First-principles data

Calculations on monoclinic silver permanganate in P2_1/c with r2SCAN+SOC (remark: The undoped crystal's own electrons and holes change the coefficient by 10 μV/K or more up to 10¹⁸ per cm³ at 600 K and up to 10²⁰ at 900 K, and the second set's often at heavier doping and lower temperature too. Those values hang on the gap, and on giving electrons and holes the same relaxation time. r2SCAN usually makes a gap too narrow. HSE06 gives these bands a gap of 1.41 eV) yield an undoped conductivity σ divided by scattering time τ at 300 K of 4.3e-06 ×10¹⁸ per Ω m s.
With HSE06+SOC, we obtain for monoclinic NiHf2S4 in Cm a ratio of electrical conductivity to relaxation time along the highest-conductivity axis at 600 K without doping of 0.0022 ×10¹⁸ per Ω m s, a ratio of electrical conductivity to relaxation time along the highest-conductivity axis at 900 K without doping of 0.065 ×10¹⁸ per Ω m s, an undoped electrical conductivity over relaxation time along the second principal axis at 600 K of 0.0015 ×10¹⁸ per Ω m s, an undoped electrical conductivity over relaxation time along the second principal axis at 900 K of 0.049 ×10¹⁸ per Ω m s, an electrical conductivity divided by relaxation time (undoped, third-best conducting axis, 600 K) of 0.0014 ×10¹⁸ per Ω m s and an electrical conductivity divided by relaxation time (undoped, third-best conducting axis, 900 K) of 0.047 ×10¹⁸ per Ω m s.
Calculations on orthorhombic LiSrBi in Pnma with HSE06+SOC yield an undoped conductivity σ divided by scattering time τ at 300 K of 9.3e-05 ×10¹⁸ per Ω m s, an undoped conductivity σ divided by scattering time τ at 600 K of 0.033 ×10¹⁸ per Ω m s and an undoped conductivity σ divided by scattering time τ at 900 K of 0.32 ×10¹⁸ per Ω m s.
Calculations on rhombohedral CdIn4Sb4Se in R3m with r2SCAN+SOC (remark: The undoped crystal's own electrons and holes change the coefficient by 10 μV/K or more up to 10¹⁸ per cm³ at 300 K, up to 10¹⁹ at 600 K and up to 10²⁰ at 900 K, and the second set's often at heavier doping and lower temperature too. Those values, of which some even have their sign reversed, hang on the gap, and on giving electrons and holes the same relaxation time. r2SCAN can close a real gap. HSE06 gives these bands a gap of 0.09 eV) yield a ratio of c-axis electrical conductivity to relaxation time at 300 K without doping of 0.22 ×10¹⁸ per Ω m s, a ratio of c-axis electrical conductivity to relaxation time at 600 K without doping of 0.68 ×10¹⁸ per Ω m s and a ratio of c-axis electrical conductivity to relaxation time at 900 K without doping of 1.3 ×10¹⁸ per Ω m s.